Calculated properties

At the r2SCAN with HSE06 band edges level, the AlP (110)–LaPd3 interface (remark: this method failed its lab check) shows a Schottky barrier Φn of 0.76 eV and a Schottky barrier Φp of 1.50 eV.

According to r2SCAN+rVV10 with HSE06 band edges, the CaAg (010)/BeO (0001)A contact (remark: this method failed a lab check: a barrier's change between two metals on one substrate) has a Schottky barrier Φn of 3.70 eV and a Schottky barrier Φp of 5.89 eV.

At the r2SCAN with hybrid band edges level, the interface between a-Sc0.7Al0.3O1.5 and SiGe3 (remark: a learned potential made the glass; this method failed its lab check) shows an electron tunneling barrier of 2.578 eV and a hole tunneling barrier of 2.902 eV.

According to r2SCAN with HSE06 band edges, the AlP (001)–VGe2 interface (remark: this method failed its lab check) has a Schottky barrier Φn of 0.75 eV and a Schottky barrier Φp of 1.51 eV.

At the r2SCAN with HSE06 band edges level, YPb3 on GaN(10-10) (remark: this method failed its lab check) shows a Schottky barrier Φn of 0.85 eV and a Schottky barrier Φp of 2.30 eV.

According to r2SCAN with HSE06 band edges, the ZnO (10-10)–WP2 interface (remark: this method failed its lab check) has a Schottky barrier Φn of -0.05 eV and a Schottky barrier Φp of 2.55 eV.

According to r2SCAN+rVV10 with HSE06 band edges, I4/m Nb5Se4(110) on R-3m KLaTe2(10-14) (remark: this method failed a lab check: a barrier's change between two metals on one substrate) has a Schottky barrier Φn of 0.81 eV and a Schottky barrier Φp of 1.15 eV.

At the r2SCAN with HSE06 band edges level, the ZnSe (110)–RuAl interface (remark: this method failed a lab check: a barrier's change between two contacts on one III–V crystal; this method failed a lab check: a barrier's change between two nitrides or other such compounds on Si or Ge) shows a Schottky barrier Φn of 1.19 eV and a Schottky barrier Φp of 1.10 eV.

According to r2SCAN with HSE06 band edges, Sc3Si5 on ZnO(0001) (remark: this method failed its lab check) has a Schottky barrier Φn of -1.22 eV and a Schottky barrier Φp of 3.71 eV.

At the r2SCAN+rVV10 with HSE06 band edges level, 1L GaTe supported on TiN (100) (remark: this method failed a lab check: a barrier's change between two contacts, against spectra) shows a Schottky barrier Φn of 0.22 eV and a Schottky barrier Φp of 1.903 eV.

According to r2SCAN with hybrid band edges, the interface between a-La0.9Sr0.1O1.45 and GaN (remark: a learned potential made the glass; this method failed a lab check: barrier for electrons) has an electron tunneling barrier of 1.575 eV.

At the r2SCAN+rVV10 with HSE06 band edges level, a Bi (0001) coating on Ta3N5 (110) shows a Schottky barrier Φn of 0.42 eV.